Calculated properties

compound & space group & system & functional & remark & result \\
\hline
aqueous cleavage of the Si-Si bond of SiF3-SiH2CH3 (a cluster model of carbon-doped silicon) by HF & - & 3 further explicit waters, etchant at 1 mol/L, associative path & ωB97M-V/SMD//B3LYP-D4 & this method missed its lab check & gas-phase electronic part of the Gibbs energy barrier at 25 °C 93.8 kJ/mol; continuum solvation part of the Gibbs energy barrier at 25 °C -13.1 kJ/mol; zero-point part of the Gibbs energy barrier at 25 °C -3.4 kJ/mol; thermal enthalpy part of the Gibbs energy barrier at 25 °C 0.6 kJ/mol; entropic (-TΔS) part of the Gibbs energy barrier at 25 °C 49.8 kJ/mol \\
α-Ga2O3 & - & Ni at an interstitial site (Ni(i)), charge +2, 2 unpaired electrons, no free-carrier scattering, 1e20 defects/cm³ & HSE06 (partly with r2SCAN force constants) + T-matrix and Boltzmann transport & the same calculation in r2SCAN missed its lab check on dopants that give free carriers; the defect's scattering is probably a little low; leaves out scattering by the defect's spin or reorientation & lattice thermal conductivity at 300 K (perpendicular to c) 11.6 W/(m K); lattice thermal conductivity at 300 K (along c) 12.9 W/(m K) \\
ZnInGaO4 & R3m & Sb at the Zn position (SbZn), ordered model, charge +2, 1 unpaired electron, no free-carrier scattering, 1e20 defects/cm³, averaged over directions & r2SCAN + T-matrix and Boltzmann transport & this method missed its lab check on dopants that give free carriers; the defect's scattering is probably a little low; leaves out scattering by the defect's spin or reorientation; the real, disordered material conducts heat much less well & lattice thermal conductivity at 200 K 17.7 W/(m K); lattice thermal conductivity at 400 K 9.83 W/(m K); lattice thermal conductivity at 600 K 6.96 W/(m K) \\
bare InP(110) & - & C atom (bonded to 3 H and Si; one of 3 alike) of intact adsorbed SiMe3(NMe2), coverage 0.68 per nm² & r2SCAN ΔSCF on r2SCAN+rVV10 geometries & its lab check passed, but had no case like this & core-level C 1s binding energy (from the vacuum level of the adsorbate-free surface, calibrated to one measured line) 289.49 eV \\
wurtzite BeO & P63mc & vacancy of Be, net spin 2 μB at charge 0 and 1 μB at charge -1 & r2SCAN & such energies were too low in their lab check & vertical emission energy if radiative (electron capture at charge 0) 6.78 eV; vertical photoionization energy (electron release from charge -1) 8.05 eV; vertical emission energy if radiative (hole capture at charge -1) 0.51 eV; vertical photoionization energy (hole release from charge 0) 1.78 eV \\
gas-phase dissociative ionization e⁻ + FeCpMe(CO)2 → FeCp(CO)2⁺ + CH3 + 2 e⁻ & - & - & r2SCAN-D4//ωB97X-D3(BJ) & not checked against measurements & thermochemical threshold energy at 0 K 9.15 eV \\
gas-phase oxidative addition Ir(acac)(cod) + CH4 → IrH(acac)(CH3)(cod) & - & acac: acetylacetonate, cod: 1,5-cyclooctadiene & r2SCAN-D4//ωB97X-D3(BJ) & the same calculation in ωB97M-V missed its lab check on activation energies & activation enthalpy at 298 K (from separated reactants, singlet path) 117.3 kJ/mol \\
NH2/H-terminated Si(100)-(2×1) (one of each per dimer, all NH2 on one side of the row) & - & etch step (*Si)2(*SiH)Si(NH2) + HBr(g) → (*Si)2SiBr(NH2) + *SiH2 (HBr breaking the Si-Si dimer bond), 1.18 nm² cell & transition-state theory on HSE06-D3(BJ)//r2SCAN+rVV10 with a ωB97M-V cluster correction & r2SCAN+rVV10 missed its lab check on barriers; a higher saddle may lie on the way; a proton is already shared or passed in the adsorbed state & log10 of the rate constant of crossing the barrier in s⁻¹ (from the adsorbed state, 25 °C) -11.5; log10 of the rate constant of crossing the barrier in s⁻¹ (from the adsorbed state, 250 °C) -0.7; log10 of the rate constant of crossing the barrier in s⁻¹ (from the adsorbed state, 600 °C) 5.3 \\
amorphous gallium zinc oxide with an atomic Ga:Zn ratio of 1:5 & - & O atom (neighbours Ga at 1.85 Å (which has 4 O), Zn at 1.96 Å (3 O), Zn at 2.00 Å (4 O), Zn at 2.01 Å (4 O); 5.38 Å from the defect) at an O vacancy holding one H (charge 0; as H on metal; the missing O was bonded to 4 Zn; nearest metals Zn at 1.8 Å, Zn at 1.9 Å, Zn at 2.1 Å, Zn at 2.4 Å and Zn at 3.6 Å) & LAK on r2SCAN geometries & not checked against measurements; a learned potential made the glass; this form is never the stable one in HSE06 & isotropic ¹⁷O hyperfine coupling -49.8 MHz; principal ¹⁷O hyperfine value (smallest in size) -40.3 MHz; principal ¹⁷O hyperfine value (middle in size) -40.5 MHz; principal ¹⁷O hyperfine value (largest in size) -68.8 MHz \\
In-Ga-Zn oxide (amorphous, 1:3:2 metal atomic ratio) & - & nearest metal to an H on metal at an O vacancy holding one H (charge +1) & r2SCAN ΔSCF & not checked against measurements; a learned potential made the glass & scatter (1σ) of the core-level Zn 2p binding-energy shift (over 4 sites where that is Zn) 0.16 eV \\
sinoite (Si2N2O) & - & C at the N position adjacent to a N-on-O antisite (CN–NO), charge -1, spin 1/2, about C1 symmetry, nucleus: Si with 1 O at 1.63 Å, 2 N at 1.73 Å and 1 C at 1.79 Å, 1.79 Å from the atom with the most spin & r2SCAN on HSE06 geometries & the isotropic part lacks core polarization & isotropic ²⁹Si hyperfine coupling a 34.4 MHz; axial ²⁹Si hyperfine coupling b (A∥ = a + 2b) -1.60 MHz \\
SiH4 adsorbed on Si-terminated tetragonal WSi2(112) precovered with 9.6 CO per nm² & - & 1.24 nm² cell & RPBE//rev-vdW-DF2 & the same calculation in rev-vdW-DF2 missed its lab check on clean surfaces; the surface itself rearranges; the layer rearranges into a lower form than its reference; the layer has a lower arrangement that the search missed; the search may have missed a lower arrangement of the layer; may include a further rebuilding of the surface; the layer is metastable & adsorption energy (negative if bound) 0.50 eV; change in adsorption energy from the clean surface (positive if weaker) 0.40 eV \\
amorphous indium gallium oxide with an atomic In:Ga ratio of 1:2 & - & In atom (neighbours O at 2.04, 2.15, 2.17, 2.31 and 2.34 Å; nearest metal Ga at 3.39 Å; 1.57 Å from the defect) at an O vacancy (charge +2; the missing O was bonded to 2 In and 1 Ga; nearest metals In at 1.6 Å, Ga at 2.6 Å, In at 2.6 Å, Ga at 3.1 Å and Ga at 3.6 Å) & HSE06 ΔSCF on r2SCAN geometries & not checked against measurements; a learned potential made the glass; includes a lasting rearrangement of the glass; without the cell's charged background, about 0.2 eV higher per unit of positive charge & core-level In 3d binding-energy shift (relative to its element's mean in the defect-free film) 0.64 eV \\
CH3CH(CH3)OH* decomposition to CH3CH(CH2)OH* and H* on the (0001) face of ruthenium carrying 2.5 acetylacetonate groups per square nanometer & - & 1.59 nm² cell, acac: acetylacetonate & r2SCAN+rVV10//rev-vdW-DF2 & the same calculation in rev-vdW-DF2 missed its lab check on clean surfaces' barriers; any barrier to entering the layer is left out & energy of the transition state relative to the gas-phase reactant -0.08 eV \\
(111) face of bare iridium & - & ordered monolayer of the alkyne C12H5F17 (R-C≡CH → RCC* + ½ H2, R = 1H,1H,2H,2H-perfluorodecyl), 3.14 molecules per nm², 2 per cell & BEEF-vdW on rev-vdW-DF2 geometries & not checked against measurements & work function of the uncoated surface 5.72 eV \\
BN & F-43m & Ti on B's site at the perfect screw dislocation, Burgers vector 1/2⟨110⟩, line along ⟨110⟩, lowest core structure found, one defect per 10.2 Å of line & r2SCAN & this method missed its lab check in Si & binding energy to the dislocation (positive if they attract, Fermi level 1.66 eV above the valence band) 2.35 eV; binding energy to the dislocation (positive if they attract, Fermi level 3.68 eV above the valence band) 2.70 eV \\
amorphous indium zinc oxide with an atomic In:Zn ratio of 1:2 & - & O atom (bonded to 2 In and 2 Zn at 1.95 to 2.25 Å), defect-free, quenched sample 3 & r2SCAN & such values missed their lab check; a learned potential made the glass & quadrupole coupling C_Q of ¹⁷O -1.70 MHz; field-gradient asymmetry η 0.82 \\
Ta(CH3)3Cl2* → Ta(CH3)2Cl2* + CH3* step on Al-terminated Al3Ta(110) already holding 3.6 CH3CH(CH2)CH3* per nm² & - & 1.4 nm² cell & r2SCAN+rVV10//rev-vdW-DF2 & the same calculation in rev-vdW-DF2 missed its lab check on clean surfaces' barriers; DFT didn't follow the whole path & activation barrier from the adsorbed reactant 1.16 eV; energy of the transition state relative to the gas-phase reactant 0.65 eV \\
a single Pb adatom on bare TaC(100) & - & - & r2SCAN+rVV10 & this method missed its lab check on barriers & hopping diffusion barrier in the easiest direction 0.475 eV \\
the reaction Al(iPr-amd)Cl* → AlCl* + iPr-amd* on Al/Cu-terminated η2-CuAl(001) (axes b < c < a) & - & iPr-amd: N,N'-diisopropylacetamidinate & harmonic transition-state theory on rev-vdW-DF2 & this method missed its lab check on barriers; DFT didn't follow the whole path & log10 of the forward rate constant in s⁻¹ (200 °C) -1.2; log10 of the forward rate constant in s⁻¹ (300 °C) 1.5; log10 of the forward rate constant in s⁻¹ (400 °C) 3.4; log10 of the backward rate constant in s⁻¹ (300 °C, per site at unit coverages) 3.4 \\
amorphous Ga-Zn oxide (Ga:Zn = 2:1) & - & Ga atom (neighbours O at 1.81, 1.83, 1.89 and 1.92 Å; nearest metal Ga at 2.72 Å; 3.09 Å from the defect) at interstitial H (charge +1; as a hydroxyl; nearest metals Zn at 2.3 Å, Ga at 2.4 Å, Zn at 2.8 Å, Ga at 3.0 Å and Ga at 3.1 Å) & LAK ΔSCF on r2SCAN geometries & not checked against measurements; a learned potential made the glass; without the cell's charged background, about 0.2 eV higher per unit of positive charge & core-level Ga 2p binding-energy shift (relative to its element's mean in the defect-free film) 0.75 eV \\
threefold-coordinated Ge atom with one dangling bond and three O neighbours, near the interface between GeO2 and Ge(001) & - & 3.7 Å into the amorphous GeO2 from interface 2, total charge 0, reaction: Ge-H + NH3 → Ge-NH2 + H2 & r2SCAN & one path at one site in one model; the bonds that change differ from those named; not checked against measurements & energy of the initial state relative to the neutral passivated site alone and NH3 in the gas 0.07 eV \\
wet-chemical step in which aqueous OH⁻ breaks the Si-Br bond on post-halogen-etch silicon (modeled as the cluster Si(SiH3)3-Br) & - & 4 further explicit waters, etchant at 1 mol/L, direct path with no adduct & ωB97M-V/C-PCM//B3LYP-D4 & this method missed its lab check; no saddle was found, so a constrained structure stands in for it & Gibbs energy of the transition state relative to the separated reactants (Si-O forms, Si-Br breaks and H transfer, 25 °C) 32.7 kJ/mol \\
bare MgO(100) & - & ordered monolayer of the carboxylic acid C9H18O2 (R-COOH → RCOO* + H*, R = octyl, H* on a surface anion) & r2SCAN+rVV10 on rev-vdW-DF2 geometries & this kind of calculation missed its lab check & packing density with the lowest energy per molecule (out of 3.25, 3.79 and 4.55) 4.55 molecules/nm² \\
Ge(111):H (1 H per top Ge) & - & etch step (*Ge)Si(OH)3 + HF(g) + H2O(g) → *GeH + H2O(g) + SiF(OH)3(g) (HF breaking the last Si-Ge back bond, with H2O as the proton's relay), 1.25 nm² cell & RPBE//r2SCAN+rVV10 & r2SCAN+rVV10 missed its lab check on barriers & activation barrier (from the adsorbed state) 1.29 eV; transition-state energy (relative to the separated reactants) 0.73 eV; reverse barrier (from the adsorbed products) 2.08 eV \\
wurtzite GaN & P63mc & interstitial Zn, neutral, averaged over directions & PBEsol (partly with r2SCAN force constants) + T-matrix and Boltzmann transport & the same calculation in r2SCAN missed its lab check & threshold defect concentration (lowering the lattice thermal conductivity at 300 K by 10%) 4.4e+18 cm⁻³; threshold defect concentration (lowering the lattice thermal conductivity at 300 K by 50%) 6.4e+19 cm⁻³ \\
gas-phase ligand-exchange TS for W(CH3)6 + GeH4 → WH(CH3)5 + GeH3CH3 & - & singlet path & ωB97X-D3(BJ) & - & W-C distance (breaking bond) 2.52 Å; W-C Mayer bond order (breaking bond) 0.43; Ge-H distance (breaking bond) 1.89 Å; Ge-H Mayer bond order (breaking bond) 0.19; W-H distance (forming bond) 1.71 Å; W-H Mayer bond order (forming bond) 0.68 \\
In-Ga-Zn oxide (amorphous, 1:3:6 metal atomic ratio) & - & Zn atom (bonded to 4 O at 1.92 to 2.11 Å) (the higher in coupling of 2 such), defect-free, quenched sample 7 & r2SCAN & such values missed their lab check; a learned potential made the glass & quadrupole coupling C_Q of ⁶⁷Zn 28.7 MHz; field-gradient asymmetry η 0.53 \\
adsorbed cobalt cluster of 5 atoms on clean α-MoO3(010) & - & unreacted with the surface & r2SCAN+rVV10 & this method missed its lab check; an atom lies within the surface; may include a change of the surface itself; the flat form isn't level & energy of the heaped or upright form less the flat-lying form 0.43 eV \\
alpha-Al2O3 & - & Ga at the Al position adjacent to Si at the Al position (GaAl–SiAl), in its lowest form at each charge & DD-r2SCAN & not checked against measurements & lowest principal value of the elastic dipole (positive if it expands the crystal) (charge +1, Fermi level at the valence band top) -3.0 eV; middle principal value of the elastic dipole (positive if it expands the crystal) (charge +1, Fermi level at the valence band top) -2.3 eV; highest principal value of the elastic dipole (positive if it expands the crystal) (charge +1, Fermi level at the valence band top) 5.4 eV \\
hydroxylated monoclinic HfO2(001), with 7.6 bridging OH per nm² & - & Hf atom (in C4H13HfN2O; bonded to 2 N and O, and to 3 O of the surface) of the adsorbed product of the step O-Hf(NMe2)3* + H2O → O-Hf(NMe2)2(OH)* + HNMe2 (earlier: Hf(NMe2)4 binds at O-H and loses NMe2 as HNMe2), coverage 0.95 per nm² & r2SCAN ΔSCF on r2SCAN+rVV10 geometries & its lab check passed, but had no case like this; the product may have lower forms; less sure for a transition metal in a compound & core-level Hf 4f7/2 binding-energy shift (relative to the substrate's own line) -0.61 eV; initial-state part of the Hf 4f7/2 shift (relative to the substrate's own line) -0.75 eV; final-state (screening) part of the Hf 4f7/2 shift (relative to the substrate's own line) 0.14 eV \\
HCl-covered rutile GeO2(110) (5.6 HCl/nm², initially bare) & - & removal of one surface atom as GeCl4(g), 1.07 nm² cell & HSE06//r2SCAN+rVV10 & not checked against measurements; an upper bound; sensitive to the slab's thickness & removal energy (at the easiest site found, with any ligands taken from the surface) 0.97 eV \\